An O atom (bonded to 3 In and 1 Ga; to 2 In and 1 Ga without the defect; 3.64 Å from the defect) at an O vacancy holding one H (charge -1; as H on metal; the missing O was bonded to 1 In, 2 Ga and 1 Zn; nearest metals Ga at 1.3 Å, In at 1.7 Å, Zn at 2.7 Å, Ga at 3.1 Å and Zn at 3.3 Å) in amorphous In-Ga-Zn oxide (In:Ga:Zn = 2:1:3) was studied in r2SCAN (remark: not checked against measurements; a learned potential made the glass; metals trap two of the electrons, and in HSE06 such forms are almost never as stable as charge +1; without the cell's charged background, about 0.2 eV higher per unit of positive charge; with the core hole its sign may differ), where its initial-state contribution to the O 1s binding energy shift from the average over O atoms in the defect-free film equals -0.68 eV and its initial-state chemical shift of the O 1s XPS binding energy from the same atom's defect-free value equals -0.06 eV.

an N vacancy with added O near the interface of SiO2 on the polar faces of GaN (1.3 Å into the GaN from interface 1, the Ga face, (0001), of GaN against SiO2) was studied in HSE06 (remark: one site in one model), where its total spin magnetisation in charge state -1 equals 0.00 μ_B, its O–Ga bond length, the shortest bond of the O atom, in charge state -1 equals 1.916 Å and its intrinsic atomic orbital (IAO) partial charge of O in charge state -1 equals -0.73 e.

An O atom (bonded to 1 In, 1 Ga and 1 Zn; 3.53 Å from the defect) at an O vacancy holding two H (charge 0; as two H on metals; the missing O was bonded to 2 Ga and 1 Zn; nearest metals Ga at 1.9 Å, Zn at 2.1 Å, Ga at 2.5 Å, Ga at 3.1 Å and Zn at 3.4 Å) in InGaZnO₄ in the amorphous state was studied in LAK on r2SCAN geometries (remark: such values missed their lab check; a learned potential made the glass), where its ¹⁷O C_Q equals 4.74 MHz.

Within HSE06, an O atom (bonded to 2 Al at 1.75 to 1.84 Å and 1 Hf at 2.28 Å; 0.8 Å into the amorphous Al2O3 from the interface) in a stack of o-Hf₀.₅Zr₀.₅O₂(100) on a-Al₂O₃ (remark: one small model of the interface; the alloy is an ordered stand-in) is found to have an oxygen partial atomic charge (IAO scheme, ground state) of -0.90 e.

the gas-phase reaction SnH3(NHMe) → SnH4 + HN=CH2 was studied in PBE0-D3(BJ) (remark: not checked against measurements), where its one-step enthalpic barrier at 298 K equals 261.9 kJ/mol and its entropy of activation at 298 K and 1 bar (one step) equals -14 J/(mol K).

Within PBEsol ΔSCF on r2SCAN+rVV10 geometries, a Ru atom (bonded to 7 C, and to W of the surface) of intact adsorbed tricarbonyl(2,3-dimethylbutadiene)ruthenium on bare W(110) slab (coverage 0.88 per nm²) (remark: not checked against measurements; at best metastable, as a reacted form is lower; less sure for a transition metal in a compound) is found to have a core-level Ru 3d5/2 binding-energy shift (relative to Ru bonded to 7 C in gaseous Ru(dmbd)(CO)3, after adding the adsorbate-free surface's work function) of -1.65 eV.

CH₃CH(CH₃)NCHCNC(CH₃)CH₃ adspecies on the Si termination of NiSi₂(111) was studied in rev-vdW-DF2 (remark: this method missed its lab check), where its E_f [CH₄(g)/NH₃(g)/H₂(g) reference] equals 6.99 eV.

Within PBEsol on HSE06 geometries, a vacancy of N next to interstitial H in Si2N2O [Cmc21] (charge -1, spin 1/2, about C1 symmetry, nucleus: Si with 1 O at 1.68 Å, 2 N at 1.78 to 1.80 Å and 1 Si at 2.52 Å, 2.69 Å from the atom with the most spin) (remark: this charge is never the stable one; the isotropic part lacks core polarization) is found to have a Fermi-contact hyperfine coupling a for silicon-29 of -104 MHz and a ²⁹Si anisotropic hyperfine parameter b (with A∥ = a + 2b) of -15.9 MHz.

the aqueous cleavage of the Si-O bond of Si(OH)3-OSi(OH)3 (a cluster model of SiO2) by acid hydrolysis with H3O⁺ (4 further explicit waters, etchant at 1 mol/L, associative path) was studied in ωB97M-V/C-PCM//B3LYP-D4 (remark: this method missed its lab check; probably too high, as the hydronium must stay beside the bond), where its G(product complex) − G(separated reactants) at 25 °C equals 43.3 kJ/mol.

Within HSE06 ΔSCF on r2SCAN geometries, an O atom (neighbours Ga at 1.89 Å (which has 4 O), Zn at 1.97 Å (3 O), Zn at 2.09 Å (5 O), In at 2.16 Å (5 O); 2.58 Å from the defect) at an O vacancy (charge +2; the missing O was bonded to 2 In and 2 Zn; nearest metals In at 2.2 Å, In at 2.3 Å, Zn at 2.4 Å, Zn at 2.8 Å and Zn at 3.0 Å) in amorphous phase of In-Ga-Zn-O with 3:1:1 cation stoichiometry (remark: not checked against measurements; a learned potential made the glass; without the cell's charged background, about 0.2 eV higher per unit of positive charge) is found to have an O 1s XPS binding energy shift vs. the mean over O atoms in the defect-free film of 1.07 eV.

Y replacing Si in zinc blende silicon carbide was studied in r2SCAN with HSE06 band edges (remark: less sure for a partly filled d or f shell; this method missed its lab check), where its (0/−) defect level above the top of the valence band equals 1.14 eV and its (0/−) defect level below the bottom of the conduction band equals 1.09 eV.

Mo((CH3)3CN)2Cl2 adsorbed on Mo(110) was studied in rev-vdW-DF2 (remark: some starts fell apart, so it may be short-lived), where its d_min(Mo_ads-Mo_surf) equals 2.55 Å, its nearest-neighbour N_ads–Mo_surf distance equals 1.99 Å, its nearest-neighbour Cl_ads–Mo_surf distance equals 2.55 Å, its longest intra-adsorbate C-C bond length equals 1.54 Å, its maximum Mo–N bond distance in the adsorbate equals 1.95 Å and its C-N bond length of the adsorbed species equals 1.47 Å.

Cl replacing N in aluminum nitride (in its lowest form at each charge) was studied in DD-r2SCAN (remark: not checked against measurements), where its (+/0) defect level above the top of the valence band equals 5.85 eV, its dε(+1/0)/dP, referenced to the VBM equals -7 meV/GPa and its pressure coefficient of EC − ε(+1/0) equals 51 meV/GPa.

Within transition-state theory on optB88-vdW//r2SCAN+rVV10, the reaction O-H* + SiMe3(NMe2) → O-SiMe3* + HNMe2 (SiMe3(NMe2) = (dimethylamino)trimethylsilane) on silicon (100)-(2×1) surface in which every dimer carries one OH group and one hydrogen atom (OH always on the same side of the row) (1.18 nm² cell, gas at 10 Pa) (remark: r2SCAN+rVV10 missed its lab check on sticking probabilities) is found to have a log₁₀ of the net reaction rate per surface site (s⁻¹) at 150 °C, side reactions ignored of 0.9, a log₁₀ of the net reaction rate per surface site (s⁻¹) at 250 °C, side reactions ignored of 0.3, a log₁₀ of the net reaction rate per surface site (s⁻¹) at 350 °C, side reactions ignored of -0.2 and a log₁₀ of the net reaction rate per surface site (s⁻¹) at 450 °C, side reactions ignored of -0.4.

Within r2SCAN+rVV10, initially bare TiN(100), after adsorbing 5.6 Cl per nm² (0.71 nm² cell) is found to have a mean net atomic charge (Bader) of added Cl with 1 Ti neighbors of -0.56 e and a r(Cl-Ti), average bond length for added Cl atoms bonded to 1 Ti of 2.235 Å.

Within rev-vdW-DF2, the C(CH₂CH₃)(SiI₂)CHCHCHCH ring adsorbed on Ni/Si-terminated NiSi(111) is found to have a net charge of the adsorbed species by Bader analysis of -2.16 e, a work function change upon adsorption at one adsorbate per 1.54 nm² of -0.47 eV and a highest-frequency harmonic mode of the adsorbate of 3014 1/cm.